Simulation summary

At the r2SCAN level, AlAg2MgBa (I-4m2) (-0.5% [110] uniaxial strain) shows a density of states within about 0.2 eV of the Fermi level of 0.533 states/eV per atom, an energy relative to the unstrained cell of 0.044 meV/atom and a uniaxial stress, positive in tension of -0.148 GPa.
At the TM level, ordered Zr2In0.5Ga0.5 (C2/m) (remark: doubtful: the average over energy may be far from the value at the Fermi level itself, and can even change the other way) shows a density of states within about 0.2 eV of the Fermi level of 0.723 states/eV per atom.
According to HISS+SOC, YPdAl5 (P4/mmm) (-0.5% uniaxial strain along [100]) has a density of states within about 0.2 eV of the Fermi level of 0.255 states/eV per atom.
According to r2SCAN, In2Cu3SnSb3 (Cm) (+3% uniaxial strain along [010]) (remark: doubtful) has a density of states within about 0.2 eV of the Fermi level of 0.426 states/eV per atom.
At the PBEsol level, GeO2 (Fm-3m) shows a density of states within about 0.2 eV of the Fermi level of 0.105 states/eV per atom.
According to HSE12s, Ta5C3Sb2 (R-3m) has a density of states within about 0.2 eV of the Fermi level of 0.438 states/eV per atom.
According to WC, Nb2MgC (R3m) has a density of states within about 0.2 eV of the Fermi level of 0.561 states/eV per atom and a mean Fermi velocity of 2.544 10⁵ m/s.
At the MS-B86bl level, IrMoTaTi (F-43m) shows a density of states within about 0.2 eV of the Fermi level of 0.266 states/eV per atom and a mean Fermi velocity of 4.313 10⁵ m/s.